crystal & symmetry & system & theory & remark & result \\
\hline
ordered Ga₀.₂₅Al₀.₇₅P & P4̄3m, #215 & Mg substituting for Al, an ordered alloy, with the pure elements as reservoirs & rev-vdW-DF2 with HSE06 band edges & not checked against measurements & formation energy with Fermi level in mid gap 0.76 eV; most stable charge with Fermi level in mid gap -1 e \\
an intermediate of the gas-phase ligand exchange ZrHCl3 + BH3 → ZrH2Cl2 + BH2Cl & - & singlet, with both the old and the new bonds & r²SCAN-D4//ωB97X-D3(BJ) & not checked against measurements & enthalpy at 298 K relative to the separated reactants -94.5 kJ/mol \\
In-Zn-O in the amorphous phase (In:Zn at. ratio 1:1) & - & O atom (bonded to 3 In and 1 Zn; 3.67 Å from the defect) at an O vacancy (charge +2; the missing O was bonded to 2 In and 2 Zn; nearest metals Zn at 2.4 Å, In at 2.5 Å, Zn at 2.7 Å, In at 2.8 Å and Zn at 2.9 Å) & r²SCAN & such values missed their lab check; a learned potential made the glass & quadrupole coupling C_Q of ¹⁷O -2.19 MHz; field-gradient asymmetry η 0.77 \\
alpha-gallium mononitride & - & Sn-H pair (Sn_Ga–Hᵢ), charge +1, spin 1/2, about Cs symmetry, nucleus: Sn with 3 N at 2.07 to 2.08 Å, part of the defect and with the most spin & PBEsol on HSE06 geometries & this charge is never the stable one & net spin on the atom (in its Voronoi cell) 0.353 electrons \\